Calculated properties

Q: What does AM05 give for Ag2InGaSeTe3 in P1?
A: The Ag2Ga2SeTe3–Ag2In2SeTe3 mixing energy (C2 endmembers as reference) is 1.006 meV/atom.